Calculated properties

bare W(110) as against amorphous SiO2 with 4.1 × 10¹⁴ OH/cm², initial uptake of HfCl4 after the inhibitor isopropanol (100 Pa; a full layer wherever it stays), p_precursor = 10 Pa by transition-state theory on rev-vdW-DF2//r²SCAN+rVV10 (no better than guessing on published processes) (remark: this method missed its lab check on sticking probabilities; first steps on ideal surfaces, not a film's selectivity; one patch of a glass that a learned potential made; the slab has a lower form; this approach missed its lab check on selectivity; uptake on SiO2 is rough; uptake on W(110) is rough) -> log10 of the uptake rate on W(110) over that on SiO2 (150 °C) -14.6, log10 of the uptake rate on W(110) over that on SiO2 (250 °C) -12.3